{"compound": "trigonal Ca2H6Mg", "space_group": "P-3m1", "method": "r2SCAN+SOC", "valence-band spin-splitting energy [meV]": 0.00, "valence-band spin-splitting constant [eV Å]": 0.00, "conduction band spin-splitting energy [meV]": 0.00, "k-linear conduction-band spin-splitting coefficient [eV Å]": 0.00}